[PET-OMat-S (machine-learned potential)] TaMoN2 (P-3m1), neutral V(N), relative to the pure elements, supercell of 36 atoms: formation energy E_f = 2.40 eV
[LDA+SOC] ordered InTe0.5Se0.5 (P63mc), nanosheet, number of layers: 2: effective mass of electrons = 0.13 m_0